At the PET-OMat-S (machine-learned potential) level, C₂Sn₅Pb (Pmm2, #25) shows a ΔE_f of 0.7 eV/atom. According to GGA-PBEsol, MgAgBi (P4/nmm, #129) has a ΔE_f of -0.1 eV/atom. According to HSE, Ir₅Pt (Cmmm, #65) (remark: doubtful: it includes the strain energy of another functional's geometry) has a ΔE_f of 0.1 eV/atom. At the BEEF-vdW level, La6AgAu3 (Amm2) shows a ΔE_f of -0.5 eV/atom. According to r²SCAN, Ca₂Pd₃ (Cmce, #64) has a ΔE_f of -0.7 eV/atom. At the GGA-PBEsol level, Si₂S₃O (C2, #5) shows a ΔE_f of -1.2 eV/atom. According to r2SCAN+D3(BJ), Si₂Sb₂Te₃S₃ (P1, #1) has a ΔE_f of -0.3 eV/atom. At the GGA-PBEsol level, BaCaMn₄Bi₄ (Pm, #6) (remark: not the ground state) shows a ΔE_f of 0.0 eV/atom. At the GGA-PBEsol level, CaYO2Cl (C2/m) shows a ΔE_f of -3.2 eV/atom. At the BEEF-vdW level, Sn₂BiSb₃Te₈ (R3m, #160) (remark: doubtful: it includes the strain energy of another functional's geometry) shows a ΔE_f of -0.2 eV/atom. At the vdW-DF-cx level, a two-dimensional crystal of Zr₂TiS₆ (C2/m, #12) (1L) shows a ΔE_f of -1.6 eV/atom. According to PET-OMAD-S (machine-learned potential), Sc₃Sn₄Si (P6̄, #174) has a ΔE_f of -0.5 eV/atom. According to r2SCAN+D3(BJ), Ti₂Pt₃Se₁₀ (C2/m, #12) has a ΔE_f of -0.8 eV/atom. According to SevenNet-l3i5 (machine-learned potential), Sr2LaYO8 (Cm) has a ΔE_f of -2.3 eV/atom. According to HSE, K2NaCrF6 (Fm-3m) has a ΔE_f of -3.1 eV/atom. At the LDA level, YScS₃ (Cmcm, #63) shows a ΔE_f of -2.2 eV/atom. According to GGA-PBEsol, YRh₃P (I4mm, #107) has a ΔE_f of -0.9 eV/atom. According to LDA, Ag₂CdGeS₄ (I4̄, #82) (remark: doubtful: it includes the strain energy of another functional's geometry) has a ΔE_f of -0.4 eV/atom. According to r²SCAN, CsRb3Br4F4 (Amm2) has a ΔE_f of -2.0 eV/atom. At the r²SCAN level, Ta₃WCo₆ (P1, #1) shows a ΔE_f of 0.0 eV/atom. According to r²SCAN, SrCaTi2O6 (I-42m) has a ΔE_f of -3.5 eV/atom. At the r2SCAN+rVV10 level, Ti₂CSb (R3̄m, #166) shows a ΔE_f of -0.8 eV/atom. At the r²SCAN level, PdAuSb₂ (P3̄m1, #164) shows a ΔE_f of -0.2 eV/atom. According to r2SCAN+D3(BJ)-ATM, RhPdAs (P4/nmm, #129) has a ΔE_f of -0.5 eV/atom.